First-principles data

Within PBEsol on r2SCAN geometries, Si on Hf's site (3.2 Å into the amorphous HfO2 from the electrode's outer plane; nearest its centre are Si at 0.0 Å, O at 1.6 Å and O at 1.6 Å) in a stack of amorphous HfO₂ film with Ti₃AlC(001) top and bottom electrodes (remark: atoms' shifts narrowly missed their lab check; one small model of the interface; the stack's own moments are left out) is found to have a defect-induced O 1s BE shift without final-state effects (one atom 1.6 Å from the defect center, lower signed value of the 2 site types there) of 0.43 eV, a defect-induced initial-state O 1s binding-energy shift for one atom 1.6 Å from the defect center (higher-valued of 2 site types at that distance) of 0.66 eV, a defect-induced O 1s BE shift without final-state effects (one atom 1.7 Å from the defect center, lower signed value of the 2 site types there) of 0.70 eV, a defect-induced initial-state O 1s binding-energy shift for one atom 1.7 Å from the defect center (higher-valued of 2 site types at that distance) of 0.78 eV, a defect-induced Hf 4f BE shift without final-state effects (one atom 3.0 Å from the defect center, lower signed value of the 2 site types there) of 0.14 eV and a defect-induced initial-state Hf 4f binding-energy shift for one atom 3.0 Å from the defect center (higher-valued of 2 site types at that distance) of 0.26 eV.